Simulation summary

Within HSE, wurtzite AlN with Fe on 25% of the cation sites (stress-free, one quasi-random Al36Fe12N48 cell, single domain) (remark: the same calculation in r2SCAN+rVV10 missed its lab check; an electronic state is unsure) is found to have a piezoelectric coefficient d33 of 5.9 pm/V, a piezoelectric coefficient d31 of -2.5 pm/V, a piezoelectric coefficient d15 of -2.3 pm/V and a d33,f (clamped film, along c) of 4.11 pm/V.
Within HSE, the Mg_{Si}–B_{Si} pair in 4H-SiC [P6₃mc, #186] (4H polytype, charge 0, spin 3/2, on the quasi-cubic site of Si and the quasi-cubic site of Si, about C1 symmetry, nucleus: B with 4 C at 1.67 to 1.77 Å, part of the defect, 1.67 Å from the atom with the most spin) (remark: the ground state is unsure; in a test radical the isotropic part was over 25% off the all-electron value) is found to have a smallest-magnitude principal value of the ¹¹B hyperfine tensor of -5.96 MHz, a principal ¹¹B hyperfine coupling constant with the second-largest absolute value of -7.52 MHz, a largest-magnitude principal value of A(¹¹B) of -8.48 MHz and a core spin-polarisation contribution to the ¹¹B Fermi contact term of -0.06 MHz.
The Sc_{Hf}–F_{O} pair in monoclinic HfO₂ (in its lowest form at each charge) was studied in HSE (remark: not checked against measurements), where its change in defect formation energy at -1.5% volumetric strain under hydrostatic deformation, charge state 0 equals 3 meV, its change in defect formation energy at +1.5% volumetric strain under hydrostatic deformation, charge state 0 equals -2 meV, its formation energy at -2% (001) biaxial strain relative to the unstrained crystal, q = 0 equals -20 meV, its formation energy at +2% (001) biaxial strain relative to the unstrained crystal, q = 0 equals -8 meV, its change in defect formation energy at -1% strain under uniaxial stress along [100], charge state 0 equals 8 meV and its change in defect formation energy at +1% strain under uniaxial stress along [100], charge state 0 equals -10 meV.
Interstitial Mg in rhombohedral Bi2Te3 [R-3m] (in the growth that favours it most, with chemical potentials relative to the elements of -1.61 eV for Mg) was studied in r2SCAN+rVV10 with HSE06 band edges (remark: a lower state may be missing; not checked against measurements), where its E_f(q = +2, E_F = E_VBM) equals -0.35 eV and its defect formation enthalpy with the Fermi energy at midgap equals 0.49 eV.
The removal of one surface atom as H2O(g) on otherwise bare anatase TiO₂(001) slab carrying 10.9 adsorbed HCl per nm² (1.28 nm² cell) was studied in r2SCAN+rVV10 (remark: not checked against measurements; a rebuilt layer, which a real surface needn't reach; an upper bound; may include the layer's own relaxation; the starting surface has a lower form), where its energy cost of removal at the easiest site found, with any ligands abstracted from the surface equals 0.89 eV.
diffusion of the pair of substitutional B and a vacancy on Si sites along the coincidence interface of C54 TiSi2(001) with Si-terminated 3C-SiC(111) (matched at 3:7 surface cells, rotated by 10.7°, SiC strained by 1.6% and 1%, with a the shortest axis and c the longest) was studied in GGA-PBEsol (remark: the same calculation in r2SCAN missed its lab check; an idealized interface), where its migration barrier along [110] equals 1.88 eV, its migration barrier in the plane, perpendicular to [110] equals 1.88 eV, its migration barrier along the easiest direction, referenced to bulk equals 0.92 eV and its migration barrier in the easiest direction minus the bulk's, plus the segregation energy equals -1.73 eV.
Within dielectric-dependent r2SCAN hybrid on r2SCAN geometries, Ge_In at the P core of the perfect 60° dislocation in InP [F4̄3m, #216] (Burgers vector 1/2⟨110⟩, line along ⟨110⟩, glide plane (111), core structure: glide set, with a 5/7 ring and a single period, one defect per 16.7 Å of line) (remark: the same calculation in r2SCAN missed its lab check in Si; includes the potential of a charged line, which depends on the cell) is found to have a segregation energy to the dislocation for charge state +1, sign chosen so that positive means attraction of 0.75 eV.
Within PBEsol on r2SCAN geometries, dissolved Al in Mo3Si [Pm-3n] (rich limits set by the pure elements or spontaneous vacancies, ignoring other compounds) (remark: the same calculation in r2SCAN missed its lab check; this route is in doubt) is found to have a Q (V_Mo mechanism, equilibrium, Mo-rich, from the most stable site) of 6.44 eV and an activation energy for Mo-vacancy-mediated diffusion at equilibrium under Si-rich conditions, referenced to the most stable site of 3.98 eV.
Within binary-encounter-Bethe (BEB) theory on G0W0 levels//ωB97X-D3(BJ), gaseous BH3(SMe2) (name: (dimethyl sulfide)trihydridoboron) (remark: this method missed its lab check) is found to have a maximum total electron ionization cross section σ_max of 13.4 Å².
Interstitial Pd in 1T-HfS2 [P-3m1] was studied in HSE (remark: a lower state may be missing; a charge may not be stable; this method missed its lab check on levels), where its zero-phonon transition energy for electron capture by the q = +1 defect equals 1.10 eV and its Franck–Condon shift for electron capture at charge +1 equals 0.72 eV.
Within LDA on r2SCAN+rVV10 geometries, a zero-bias junction of w-Al₀.₆₇Sc₀.₃₃N(0001) with Ti-terminated TiN(111) on both sides (8 cation planes thick, ordered alloy with zigzag chains of the rarer cation, rock-salt TiN strained to fit the film, abrupt single-domain model, with Al in place of all the outermost cations at its top interface, polarized away from the top interface) (remark: not checked against measurements; the electrode is strained by up to 5.6%) is found to have an out-of-plane electric field E_z inside the film (negative if antiparallel to P) of 5.9 MV/cm.
F_O in amorphous In-Ga-Zn-O (In:Ga:Zn = 1:3:2) was studied in DD-PBE0 (remark: a learned potential made the glass; not checked against measurements), where its standard deviation over sites of the Fermi level, counted upwards from the conduction band minimum, at which the ion takes two electrons and parts into a neutral O vacancy and a distant ion (charge +1) equals 0.19 eV.
The band of the Mo-O stretch of O bonded to Mo and two Ru (one mode per cell) at the reacting site after the step MoO2Cl2 → MoO2Cl* + Cl* on Ru(0001), with a quarter layer of O in hcp hollows (2×2) (1.0 nm² cell) was studied in r2SCAN+rVV10 (remark: the product may have lower forms), where its d_avg of the bonds involved in the stretching mode equals 1.913 Å and its Cartesian harmonic force constant k coupling the two atoms along their bond equals 13.0 eV/Å².
the reaction (Cp)* → CHCHCHCHCH* on Al-terminated NiAl(100) was studied in optB88-vdW//rev-vdW-DF2 (remark: not checked against measurements), where its reaction energy relative to isolated adsorbed species, without coadsorbate interactions equals 0.05 eV.
An In atom (bonded to 6 O; 3.67 Å from the defect) at an O vacancy (charge +2; the missing O was bonded to 4 In; nearest metals In at 2.1 Å, In at 2.2 Å, In at 2.2 Å, In at 2.2 Å and Ga at 3.4 Å) in amorphous In-Ga-O with In:Ga = 1:1 was studied in LAK on r2SCAN geometries (remark: such values missed their lab check, which had only other elements; a learned potential made the glass), where its ¹¹⁵In quadrupole coupling C_Q (eQV_zz/h) equals 199 MHz.
Within rev-vdW-DF2, CH₃CHI* on I-precovered Mo(110), 5.3 I nm⁻² (1.12 nm² cell) (remark: the layer rearranges into a higher form than its reference, and a lower one may exist) is found to have a minimum adsorbate–surface C–Mo distance of 2.23 Å, a minimum adsorbate–surface I–Mo distance of 2.77 Å, a carbon–hydrogen bond length in the adsorbate of 1.10 Å, a d(C–C) in the adsorbate of 1.51 Å and a carbon–iodine bond length in the adsorbate of 2.28 Å.